First-principles data

compound  symmetry  system  theory  result  expt.
NiTa7  I4/mmm, no. 139  -  DFT-PBEsol  reflectance at 589 nm 65.88 %; n(193 nm) 1.434; extinction coefficient κ (λ = 193 nm) 3.037  -
HgNa2F6  Fm-3m, no. 225  -  DFT-r2SCAN  reflectance at 589 nm 29.71 %; n(589 nm) 2.561; extinction coefficient κ (λ = 589 nm) 1.376; n(193 nm) 1.469; extinction coefficient κ (λ = 193 nm) 0.183  -
CrCuBaF6  C2, no. 5  -  DFT-HSE06  reflectance at 589 nm 5.176 %; n(589 nm) 1.589; extinction coefficient κ (λ = 589 nm) 0.000; n(193 nm) 1.623; extinction coefficient κ (λ = 193 nm) 0.060  -
WNb2O8  Cm, no. 8  -  DFT-PBEsol  reflectance at 589 nm 21.16 %; n(589 nm) 2.703; extinction coefficient κ (λ = 589 nm) 0.021; n(193 nm) 1.272; extinction coefficient κ (λ = 193 nm) 1.157  -
AlZnNb4C2  P-6m2, no. 187  -  DFT-PBEsol  reflectance at 589 nm 44.32 %; n(589 nm) 3.428; extinction coefficient κ (λ = 589 nm) 2.240; n(193 nm) 2.294; extinction coefficient κ (λ = 193 nm) 2.378  -
MoW2S2Se2Te2  P3m1, no. 156  (0001)-plane biaxial strain: +3%  rev-vdW-DF2  reflectance at 589 nm 42.10 %; n(589 nm) 4.357; extinction coefficient κ (λ = 589 nm) 1.183; n(193 nm) 1.769; extinction coefficient κ (λ = 193 nm) 2.008  -
c-Si  -  -  HSE06+BSE  reflectance at 589 nm 36.89 %; n(589 nm) 4.094  refractive index = 3.4 (diamond, 300 K)
GaTlCa2N2  P4mm, no. 99  -  DFT-PBEsol  reflectance at 589 nm 28.85 %; n(589 nm) 2.266; extinction coefficient κ (λ = 589 nm) 1.440; n(193 nm) 1.338; extinction coefficient κ (λ = 193 nm) 1.571  -
Co6MoTa  I4mm, no. 107  -  GAM  reflectance at 589 nm 67.83 %; n(589 nm) 3.991; extinction coefficient κ (λ = 589 nm) 4.971; n(193 nm) 0.910; extinction coefficient κ (λ = 193 nm) 2.444  -
PbZn4Te5  I4/mmm  -  DFT-PBEsol  reflectance at 589 nm 55.17 %; n(589 nm) 4.702; extinction coefficient κ (λ = 589 nm) 3.073; n(193 nm) 1.231; extinction coefficient κ (λ = 193 nm) 2.070  -
HNiS2  Pmn2_1, no. 31  -  rev-vdW-DF2  reflectance at 589 nm 45.33 %; n(589 nm) 2.467; extinction coefficient κ (λ = 589 nm) 2.456; n(193 nm) 1.602; extinction coefficient κ (λ = 193 nm) 0.918  -
Mo2TaSi2C5  P3m1, no. 156  -  DFT-r2SCAN  reflectance at 589 nm 42.95 %; n(589 nm) 2.957; n(193 nm) 2.011; extinction coefficient κ (λ = 193 nm) 1.761  -